## Mo-Al compound MoAl5 (C2/c, no. 15), Co_Al defect (next to 9 Al and 3 Mo), substituted fraction x = 1/30
HISS results
average DOS within approximately ±0.4 eV of the Fermi level: 0.136 states/eV per atom
spin polarisation near the Fermi level: -3.50 %
total spin magnetic moment of the cell: 1.804 Bohr magnetons
maximum atom-resolved spin moment: 1.819 Bohr magnetons

## scandium titanium ruthenium silicide (Sc2TiRu3Si3) (Cm, no. 8), Sb_Si defect (next to 3 Ru, 4 Sc and 2 Ti), substituted fraction x = 1/9
DFT-PBEsol results
remark: doubtful: it relaxed to a cell whose proportions differ from the given one's by over 8%
average DOS within approximately ±0.4 eV of the Fermi level: 0.440 states/eV per atom